binary-encounter-Bethe (BEB) theory on G0W0 levels//ωB97X-D3(BJ) gives gaseous WCp (name: (cyclopentadienyl)tungsten) (remark: not checked against measurements; a ground state's spin is unsure; a structure keeps a stray imaginary mode) a total ionisation cross section σ_ion for 8 eV electrons of 1.12 Å², a total ionisation cross section σ_ion for 10 eV electrons of 2.76 Å², a total ionisation cross section σ_ion for 12 eV electrons of 4.60 Å², a total ionisation cross section σ_ion for 15 eV electrons of 7.15 Å², a total ionisation cross section σ_ion for 20 eV electrons of 11.1 Å² and a total ionisation cross section σ_ion for 30 eV electrons of 16.3 Å².

binary-encounter-Bethe (BEB) theory on G0W0 levels//ωB97X-D3(BJ) gives gaseous HfO (name: hafnium monoxide) (remark: not checked against measurements) a total ionisation cross section σ_ion for 8 eV electrons of 0.0921 Å², a total ionisation cross section σ_ion for 10 eV electrons of 0.889 Å², a total ionisation cross section σ_ion for 12 eV electrons of 1.65 Å², a total ionisation cross section σ_ion for 15 eV electrons of 3.00 Å², a total ionisation cross section σ_ion for 20 eV electrons of 4.60 Å² and a total ionisation cross section σ_ion for 30 eV electrons of 6.20 Å².

binary-encounter-Bethe (BEB) theory on G0W0 levels//ωB97X-D3(BJ) predicts that gaseous InMe (name: methylindium) (remark: not checked against measurements) has a total ionisation cross section σ_ion for 8 eV electrons of 0.137 Å², a total ionisation cross section σ_ion for 10 eV electrons of 0.758 Å², a total ionisation cross section σ_ion for 12 eV electrons of 1.30 Å², a total ionisation cross section σ_ion for 15 eV electrons of 2.48 Å², a total ionisation cross section σ_ion for 20 eV electrons of 4.26 Å² and a total ionisation cross section σ_ion for 30 eV electrons of 6.51 Å².

binary-encounter-Bethe (BEB) theory on G0W0 levels//ωB97X-D3(BJ) gives gaseous Pt(CO)3(PMe3) (name: tricarbonyl(trimethylphosphine)platinum) (remark: not checked against measurements) a total ionisation cross section σ_ion for 8 eV electrons of 0.0811 Å², a total ionisation cross section σ_ion for 10 eV electrons of 0.990 Å², a total ionisation cross section σ_ion for 12 eV electrons of 2.22 Å², a total ionisation cross section σ_ion for 15 eV electrons of 4.62 Å², a total ionisation cross section σ_ion for 20 eV electrons of 10.7 Å² and a total ionisation cross section σ_ion for 30 eV electrons of 19.9 Å².

binary-encounter-Bethe (BEB) theory on G0W0 levels//ωB97X-D3(BJ) gives gaseous Zn(MeCp)2 (name: bis(methylcyclopentadienyl)zinc) (remark: not checked against measurements) a total ionisation cross section σ_ion for 8 eV electrons of 0.0982 Å², a total ionisation cross section σ_ion for 10 eV electrons of 1.36 Å², a total ionisation cross section σ_ion for 12 eV electrons of 2.87 Å², a total ionisation cross section σ_ion for 15 eV electrons of 6.36 Å², a total ionisation cross section σ_ion for 20 eV electrons of 13.1 Å² and a total ionisation cross section σ_ion for 30 eV electrons of 22.9 Å².

binary-encounter-Bethe (BEB) theory on G0W0 levels//ωB97X-D3(BJ) predicts that gaseous Mo(NMe2)3 (name: tris(dimethylamido)molybdenum) (remark: not checked against measurements) has a total ionisation cross section σ_ion for 8 eV electrons of 0.260 Å², a total ionisation cross section σ_ion for 10 eV electrons of 1.85 Å², a total ionisation cross section σ_ion for 12 eV electrons of 3.59 Å², a total ionisation cross section σ_ion for 15 eV electrons of 7.07 Å², a total ionisation cross section σ_ion for 20 eV electrons of 14.4 Å² and a total ionisation cross section σ_ion for 30 eV electrons of 24.5 Å².

binary-encounter-Bethe (BEB) theory on G0W0 levels//ωB97X-D3(BJ) predicts that gaseous HfBr (name: hafnium monobromide) (remark: not checked against measurements) has a total ionisation cross section σ_ion for 8 eV electrons of 0.502 Å², a total ionisation cross section σ_ion for 10 eV electrons of 1.70 Å², a total ionisation cross section σ_ion for 12 eV electrons of 2.93 Å², a total ionisation cross section σ_ion for 15 eV electrons of 5.10 Å², a total ionisation cross section σ_ion for 20 eV electrons of 7.62 Å² and a total ionisation cross section σ_ion for 30 eV electrons of 10.0 Å².

binary-encounter-Bethe (BEB) theory on G0W0 levels//ωB97X-D3(BJ) gives gaseous Mg(O2CH) (name: (formato)magnesium) (remark: not checked against measurements) a total ionisation cross section σ_ion for 8 eV electrons of 0.180 Å², a total ionisation cross section σ_ion for 10 eV electrons of 0.687 Å², a total ionisation cross section σ_ion for 12 eV electrons of 1.13 Å², a total ionisation cross section σ_ion for 15 eV electrons of 2.07 Å², a total ionisation cross section σ_ion for 20 eV electrons of 3.60 Å² and a total ionisation cross section σ_ion for 30 eV electrons of 5.75 Å².

binary-encounter-Bethe (BEB) theory on Hartree-Fock orbitals with an ωB97M-V threshold gives gaseous Rh(NMe2)2 (name: bis(dimethylamido)rhodium) (remark: not checked against measurements; its ionization threshold is unsure) a total ionisation cross section σ_ion for 8 eV electrons of 0.173 Å², a total ionisation cross section σ_ion for 10 eV electrons of 0.698 Å² and a total ionisation cross section σ_ion for 12 eV electrons of 1.54 Å².

binary-encounter-Bethe (BEB) theory on Hartree-Fock orbitals with an ωB97M-V threshold predicts that gaseous Ru(PhEt) (name: (ethylbenzene)ruthenium) (remark: not checked against measurements) has a total ionisation cross section σ_ion for 8 eV electrons of 1.04 Å², a total ionisation cross section σ_ion for 10 eV electrons of 2.33 Å², a total ionisation cross section σ_ion for 12 eV electrons of 3.90 Å² and a total ionisation cross section σ_ion for 15 eV electrons of 6.64 Å².

binary-encounter-Bethe (BEB) theory on G0W0 levels//ωB97X-D3(BJ) gives gaseous Hf(NMe2)2(OEt) (name: bis(dimethylamido)(ethoxo)hafnium) (remark: not checked against measurements) a total ionisation cross section σ_ion for 8 eV electrons of 0.723 Å², a total ionisation cross section σ_ion for 10 eV electrons of 1.87 Å², a total ionisation cross section σ_ion for 12 eV electrons of 3.41 Å², a total ionisation cross section σ_ion for 15 eV electrons of 6.45 Å², a total ionisation cross section σ_ion for 20 eV electrons of 13.1 Å² and a total ionisation cross section σ_ion for 30 eV electrons of 22.4 Å².

binary-encounter-Bethe (BEB) theory on G0W0 levels//ωB97X-D3(BJ) predicts that gaseous Hf(NCO)3 (name: tris(isocyanato)hafnium) (remark: not checked against measurements) has a total ionisation cross section σ_ion for 8 eV electrons of 0.0397 Å², a total ionisation cross section σ_ion for 10 eV electrons of 0.328 Å², a total ionisation cross section σ_ion for 12 eV electrons of 0.733 Å², a total ionisation cross section σ_ion for 15 eV electrons of 2.30 Å², a total ionisation cross section σ_ion for 20 eV electrons of 5.61 Å² and a total ionisation cross section σ_ion for 30 eV electrons of 11.0 Å².